DFT results

| crystal | space group | case | method | tensile surface stress averaged over directions [N/m] |
|---|---|---|---|---|
| Sc3Pt2Ga4 | C2/m, #12 | (31-3) surface, Sc3Pt2Ga4 termination above Sc3Pt2Ga4 | r2SCAN | 1.8 |